Calculated properties

| formula | symmetry | case | method | remark | result |
|---|---|---|---|---|---|
| hexagonal La2O3 | P-3m1, No. 164 | Al_La–Ge_La center, charge state -3 | r²SCAN | such values missed their lab check, which had only other elements | initial-state La 3d binding-energy shift from the perfect crystal (one atom 4.9 Å from the defect's centre) -0.49 eV; initial-state La 3d binding-energy shift from the perfect crystal (one atom 5.0 Å from the defect's centre) -0.27 eV |
| otherwise H-covered Si(110) | - | reaction GeCl3* + H* → GeCl2* + HCl(g) (elimination from an adsorbed fragment; the group's Cl leaves with the other site's H) at two bonded surface atoms (Si-GeCl3 and Si-H), 1.25 nm² cell | HSE06-D3(BJ)//r²SCAN+rVV10 with a CCSD(T) cluster correction | not checked against measurements | reaction energy (to the separated products) 2.26 eV; reaction energy (to the adsorbed products, before desorption) 2.12 eV; desorption energy of the gaseous product 0.14 eV |
| amorphous Ga2O3 | - | O atom (bonded to 3 Ga at 1.83 to 2.00 Å) (the lower in coupling of 2 such), defect-free, quenched sample 7 | HSE06 on r²SCAN geometries | such values missed their lab check; a learned potential made the glass; the sign means little, as η is near 1 | quadrupole coupling C_Q of ¹⁷O 4.35 MHz |
| amorphous mixed oxide of indium, gallium and zinc in the atomic proportions 1:2:1 | - | O atom (neighbours Ga at 1.88 Å (which has 4 O), Ga at 1.94 Å (5 O), Ga at 1.96 Å (4 O); 3.22 Å from the defect) at an O vacancy holding one H (charge +1; as H on metal; the missing O was bonded to 1 In and 2 Ga; nearest metals Ga at 1.8 Å, Ga at 2.2 Å, In at 3.3 Å, In at 3.4 Å and Ga at 3.5 Å) | r²SCAN | such values missed their lab check; a learned potential made the glass | quadrupole coupling C_Q of ¹⁷O 5.76 MHz; field-gradient asymmetry η 0.55 |
| the reaction Ti(NH2)Cp2* → TiCp2(NH)* + H* on N/Ti-terminated TiN(100) | - | - | RPBE//rev-vdW-DF2 | this method puts whole depositions too far uphill | reaction energy (each species adsorbed separately) 0.36 eV |
| alpha-quartz GeO2 | P3121 | Hf on Ge's site, charge +1, spin 1/2, about C1 symmetry, nucleus: Ge with 4 O at 1.71 to 1.85 Å, 1.85 Å from the atom with the most spin | r²SCAN on HSE06 geometries | - | quadrupole coupling eQVzz/h of ⁷³Ge -53.4 MHz; net spin on the atom (in its Voronoi cell) -0.011 electrons |
| gas-phase reaction BF2CH3 + HF → BF3 + CH4 | - | - | transition-state theory with Eckart tunneling on ωB97M-V//ωB97X-D3(BJ) | this method missed its lab check on rates | log10 of the rate constant in cm³ molecule⁻¹ s⁻¹ (100 °C, high-pressure limit) -28.3; log10 of the rate constant in cm³ molecule⁻¹ s⁻¹ (200 °C, high-pressure limit) -25.3; log10 of the rate constant in cm³ molecule⁻¹ s⁻¹ (300 °C, high-pressure limit) -23.3; log10 of the rate constant in cm³ molecule⁻¹ s⁻¹ (400 °C, high-pressure limit) -21.9 |
| vacuum-separated Hf0.5Zr0.5O2 (-111) slab containing 6 cation layers and constructed from the monoclinic structure (space group P21/c) | - | Hf and Zr in alternate planes, with 2 H2O taken up on each face, doped with 1 Ti for Hf per 44 Å² cell, dopants in the outermost cation layer at the face with the higher vacuum level before doping | r²SCAN on r²SCAN+rVV10 geometries | the same calculation in r2SCAN+rVV10 missed its lab check | segregation energy from the film's middle (negative if favorable) -0.166 eV per Ti |
| N on O's site near the interface of SiO2 on Si(001) | - | distance to interface 2 = 1.3 Å, in a-SiO2, Si coordination number 2 | HISS | one site in one model; includes a wider rearrangement of the stack; the same calculation in HSE06 missed its lab check | effective correlation energy U (charge 0) 0.50 eV |
| baddeleyite-type HfO2 | - | In_Hf–Nb_Hf center, total magnetic moment 1 μB for q = -1 and 2 μB for q = -2, metastable configuration at q = -1 | HSE06 | the pair isn't bound at some charges; the host also self-traps holes; such values missed their lab check | emission width at 0 K (hole capture at charge -2) 0.55 eV |
| single Cs atom on suspended 1H-MoS2 monolayer with a 21.8° 5-7 tilt grain boundary having S-S bonds | - | - | rev-vdW-DF2 on r²SCAN+rVV10 geometries | the same calculation in r2SCAN+rVV10 missed its lab check | binding energy (at its deepest site, against the free atom, positive if bound) 2.97 eV; energy relative to the free atom (at the transition state for passing through) 6.46 eV; energy relative to an adatom on the pristine sheet (at its deepest site) -1.13 eV; energy relative to an adatom on the pristine sheet (at the transition state for passing through) 8.31 eV |
| SiO2 on polar GaN surfaces | - | added O atom (bonded to 3 Ga at 1.95 to 2.00 Å; 0.3 Å into the amorphous SiO2 from the interface at the Ga face (0001) of GaN) at a Ga dangling bond (backed by three N) with added O (charge -1; 0.2 Å into the GaN from the interface at the Ga face (0001) of GaN) in a stack | PBEsol ΔSCF on HSE06 geometries | atoms' shifts narrowly missed their lab check; one small model of the interface | core-level O 1s binding-energy shift (relative to the mean line inside the amorphous SiO2 without the defect) -2.53 eV; initial-state part of the O 1s shift (relative to the mean line inside the amorphous SiO2 without the defect) -0.55 eV; final-state (screening) part of the O 1s shift (relative to the mean line inside the amorphous SiO2 without the defect) -1.98 eV |
| Ru | P63/mmc | randomly placed Co atoms on Ru sites, 3.1 per 100 lattice sites, begun with parallel moments | PBEsol | - | density 12.6 g/cm³; volume change from the perfect crystal with as many sites (uncertain by 0.5 points or more) -0.7 % |
| amorphous mixed oxide of indium, gallium and zinc in the atomic proportions 3:2:1 | - | In atom (bonded to 5 O and 1 H; to 6 O without the defect; 2.24 Å from the defect) at an O vacancy holding two H (charge +2; as one H on metal and a hydroxyl; the missing O was bonded to 3 In and 1 Ga; nearest metals In at 2.1 Å, In at 2.2 Å, Ga at 2.4 Å, In at 2.4 Å and Ga at 3.7 Å) | r²SCAN | such values missed their lab check, which had only other elements; a learned potential made the glass | quadrupole coupling C_Q of ¹¹⁵In 282 MHz; field-gradient asymmetry η 0.86 |
| interstitial H near the interface of Al2O3 on cation-terminated In0.5Ga0.5As(001) | - | 5.1 Å into the amorphous Al2O3 from interface 1, the upper cation-terminated (001) face of In0.5Ga0.5As against Al2O3, bonded to 1 O at charge +1, bonded to 2 Al at charge -1 | HISS | one site in one model; one charge is only metastable; includes a wider rearrangement of the stack; the same calculation in HSE06 missed its lab check | transition level above valence band of In0.5Ga0.5As (+1/-1) 2.39 eV |
| zincblende SiGe | - | Co_i center, an ordered alloy, charge +1, spin 1, about Td symmetry, nucleus: Ge with 4 Si at 2.40 to 2.44 Å and 1 Co at 2.81 Å, 2.81 Å from the atom with the most spin, mean of 6 alike | r²SCAN on HSE06 geometries | the isotropic part lacks core polarization | isotropic ⁷³Ge hyperfine coupling a -4.37 MHz; axial ⁷³Ge hyperfine coupling b (A∥ = a + 2b) 0.32 MHz |